Computed values

amorphous In-Ga-Zn-O (In:Ga:Zn = 5:1:6), O atom (of a hydroxyl; neighbours In at 2.18 Å (which has 5 O), In at 2.22 Å (6 O), In at 2.55 Å (6 O); H at 0.971 Å; 0.97 Å from the defect) at interstitial H (charge +1; as a hydroxyl; nearest metals In at 2.6 Å, In at 2.7 Å, In at 2.7 Å, Zn at 2.9 Å and Ga at 2.9 Å), 1 eV broadening, energy scale calibrated to ZnO's measured peak
functional: LAK with a full core hole on r2SCAN geometries
remark: such values missed their lab check; a learned potential made the glass; includes a lasting rearrangement of the glass
onset of the O K-edge absorption (where the cross-section reaches 0.25 Mb): 533.29 eV
centroid of the O K-edge absorption (over 528 to 548 eV): 539.02 eV
peak energy of the O K-edge absorption (1st of 3 peaks): 535.3 eV
peak energy of the O K-edge absorption (2nd of 3 peaks): 538.8 eV
peak energy of the O K-edge absorption (3rd of 3 peaks): 541.5 eV

amorphous In-Ga-Zn oxide (In:Ga:Zn = 2:1:3), O atom (neighbours In at 2.11 Å (which has 5 O), In at 2.17 Å (6 O), In at 2.17 Å (6 O), In at 2.22 Å (6 O)), defect-free, quenched sample 7, 1 eV broadening, energy scale calibrated to ZnO's measured peak
functional: r2SCAN with a full core hole
remark: such values missed their lab check; a learned potential made the glass
onset of the O K-edge absorption (where the cross-section reaches 0.25 Mb): 531.72 eV
centroid of the O K-edge absorption (over 528 to 548 eV): 538.36 eV
peak energy of the O K-edge absorption (1st of 3 peaks): 533.4 eV
peak energy of the O K-edge absorption (2nd of 3 peaks): 536.3 eV
peak energy of the O K-edge absorption (3rd of 3 peaks): 539.1 eV